Calculated properties

compound & symmetry & case & theory & remark & result \\
\hline
tetragonal HfNi$_2$Al$_5$ & I4/mmm & -4.5% biaxial strain in the (001) plane & vdW-DF3-opt1 & - & DOS within ~0.2 eV of E$_F$ 0.262 states/eV per atom; strain energy per atom 50.32 meV/atom; average in-plane stress (tensile positive) -13.34 GPa \\
hexagonal GeSe & P6$_3$/mmc & -2.4% biaxial strain in the (10-10) plane & hybrid DFT (HSE06) & - & DOS within ~0.2 eV of E$_F$ 0.046 states/eV per atom; strain energy per atom 9.611 meV/atom; average in-plane stress (tensile positive) -2.918 GPa \\
ZnGeSe & P3m1 & - & DFT-LDA & - & DOS within ~0.2 eV of E$_F$ 0.319 states/eV per atom; average Fermi velocity 8.499 10⁵ m/s \\
Ag2Al & Cmmm & +1% uniaxial strain along [010], other dimensions held & rMS-RPBEl & - & DOS within ~0.2 eV of E$_F$ 0.257 states/eV per atom \\
Au2CuSn & P4/mmm & - & rev-vdW-DF2 & - & DOS within ~0.2 eV of E$_F$ 0.337 states/eV per atom; average Fermi velocity 9.696 10⁵ m/s \\
tetragonal ordered ReCoPdGa$_{0.5}$Al$_{0.5}$ & P$\bar{4}$m2 & - & HSE03 & - & DOS within ~0.2 eV of E$_F$ 0.478 states/eV per atom; spin polarisation in the vicinity of the Fermi level 7.00 %; maximum atom-resolved spin moment 1.907 Bohr magnetons \\
orthorhombic Mo$_2$IrPt$_5$ & Amm2 & - & DFT-LDA & - & DOS within ~0.2 eV of E$_F$ 0.814 states/eV per atom \\
orthorhombic Co$_3$Cu$_3$Al$_2$ & Amm2 & +1.5% biaxial strain in the (001) plane, other dimensions held & DFT (PBEsol) & - & DOS within ~0.2 eV of E$_F$ 0.939 states/eV per atom; spin polarisation in the vicinity of the Fermi level -52.82 %; maximum atom-resolved spin moment 1.023 Bohr magnetons; strain energy per atom 6.023 meV/atom; average in-plane stress (tensile positive) 5.698 GPa \\
hexagonal TiPt$_2$CoGe$_2$ & P$\bar{6}$m2 & at 6 GPa & DFT (r2SCAN) & - & DOS within ~0.2 eV of E$_F$ 0.615 states/eV per atom; spin polarisation in the vicinity of the Fermi level -14.37 %; maximum atom-resolved spin moment 1.555 Bohr magnetons \\
CoCuAs & P4/nmm & - & hybrid DFT (HSE06) & doubtful: the cells may be in different spin or electronic states, so their differences needn't come from the stated change & DOS within ~0.2 eV of E$_F$ 0.199 states/eV per atom \\
alpha′-Ag3In & Pm-3m & +3.6% uniaxial strain along [111], other dimensions held & hybrid DFT (HSE06) & - & DOS within ~0.2 eV of E$_F$ 0.257 states/eV per atom; average Fermi velocity 14.24 10⁵ m/s \\
rock-salt GaTe & Fm-3m & - & DFT-LDA & - & DOS within ~0.2 eV of E$_F$ 0.409 states/eV per atom; average Fermi velocity 11.21 10⁵ m/s \\
rhombohedral Ge$_3$Te$_4$ & R$\bar{3}$m & at 2 GPa & r2SCAN+rVV10 & doubtful & DOS within ~0.2 eV of E$_F$ 0.479 states/eV per atom \\
Sc2Cu2Ga & P4/mbm & +1.2% uniaxial strain along [110] & DFT (PBEsol) & doubtful & DOS within ~0.2 eV of E$_F$ 0.717 states/eV per atom; strain energy per atom 0.824 meV/atom \\
tetragonal IrRh$_6$Cd & P4/mmm & - & r2SCAN+SOC & doubtful: the average over energy may be far from the value at the Fermi level itself, and can even change the other way & DOS within ~0.2 eV of E$_F$ 1.014 states/eV per atom \\
tetragonal In$_4$SbSe$_3$ & I4/mmm & +1% biaxial strain in the (001) plane & LDA (VWN) & - & DOS within ~0.2 eV of E$_F$ 0.372 states/eV per atom \\